Computed values

trigonal Y₆CdSi₂S₁₄ (space group #143)
functional: r²SCAN
splitting of the top two valence bands: 0.02 eV

C8H9NO (space group P-1)
functional: r²SCAN+rVV10 shifted to the HSE06 gap
photon energy hν at the 1 per micron onset of direct absorption: 4.43 eV
calculated absorption onset relative to the band gap: 0.04 eV
photon energy hν at the 10 per micron onset of direct absorption: 4.48 eV
direct contribution to the absorption coefficient at 589 nm: 0.00 per μm
theoretical maximum power conversion efficiency of a 0.5 μm thick solar cell from direct absorption: 0.0 %

Pd2GeSi (space group Pmn21)
functional: r²SCAN
optical absorption per unit volume of a small spherical particle in water between 400 and 700 nm: 14 μm²/μm³
optical absorption per unit volume of a small spherical particle in water between 700 and 1350 nm: 6.7 μm²/μm³

tetragonal Li₂PtCl₄ (space group #123)
functional: r²SCAN shifted to the HSE06 gap
index of refraction at 589 nm for light polarized perpendicular to the c-axis: 1.97
index of refraction along c at a wavelength of 589 nm: 1.81